Calculated properties

Formula; Space group; Case; Theory; Remark; E_surf [J m-2]
Pt4Cu; I4/m; (100) surface, 9.1 Å film; MS-B86bl; doubtful: it includes the strain energy of another functional's geometry; 2.40
YAu4Sn; P4/mmm; (110) surface, 10.3 Å film; HSE06; doubtful: it includes the strain energy of another functional's geometry; 0.64